Simulation summary

clean (110) surface of molybdenum in comparison with amorphous HfO2 bearing 6.7 OH per square nanometer, initial uptake of MoO2Cl2 after the inhibitor 3-hexyne (100 Pa; a full layer wherever it stays), precursor at 10 Pa | transition-state theory on rev-vdW-DF2//r²SCAN+rVV10 (no better than guessing on published processes) (remark: this method missed its lab check on sticking probabilities; first steps on ideal surfaces, not a film's selectivity; one patch of a glass that a learned potential made; this approach missed its lab check on selectivity; uptake on Mo(110) is rough) | log10 of the uptake rate on Mo(110) over that on HfO2 (250 °C) -7.7 | log10 of the uptake rate on Mo(110) over that on HfO2 (400 °C) -7.0 | log10 of the uptake rate on Mo(110) over that on HfO2 (550 °C) -6.2